Computed values

compound	symmetry	case	expt.	method	remark	formation energy [eV per atom]
orthorhombic MgZnHgTe3	C222	-	-	PET-MAD-S 1.6 (machine-learned potential)	-	-0.62
CdGeCl6	-	sheet	-	PBE+SOC	doubtful: it includes the strain energy of another functional's geometry	-0.95
monoclinic Sb4SeTe5	Cm	-	-	r2SCAN+rVV10	doubtful: it includes the strain energy of another functional's geometry	-0.11
PbAl2TiO6	I-42m	-	-	SevenNet-l3i5 (machine-learned potential)	-	-2.36
tetragonal ZnIn2SiO6	I4/m	-	-	MACE-MPA-0 (machine-learned potential)	-	-1.79
rhombohedral CoNiC2O6	R-3	-	-	PBE	-	-1.14
rhombohedral GaAlO3	R3	-	-	MACE-MPA-0 (machine-learned potential)	-	-2.57
orthorhombic KLaZr2O6	Pmm2	-	-	PBE	-	-3.18
cubic NaCd2	Fd-3m	-	NaCd2 (γ): formation enthalpy = -35 kJ/mol, or -0.121 eV/atom	SevenNet-l3i5 (machine-learned potential)	-	-0.15
monoclinic As4SSe3I4	Pm	-	-	LDA	doubtful: it includes the strain energy of another functional's geometry	-0.35
orthorhombic Ag2VAlO4	Imma	-	-	PBE+U	-	-1.76
hexagonal HfMoS4	P-6m2	-	-	PBE	doubtful: it includes the strain energy of another functional's geometry	-1.04